Computed values

According to r2SCAN+rVV10 with HSE06 band edges, Mg on Cu's site in AgCu2NbSe4 in P-42m (remark: further charges may be stable) has a N_unpaired (q = -1) of 2.